- triclinic K6B2SbAsP2 (P1): r²SCANh (remark: doubtful: it includes the strain energy of another functional's geometry) alloy formation enthalpy from the P1 parent compounds K6B2AsP3 and K6B2Sb3As -0.147 meV per atom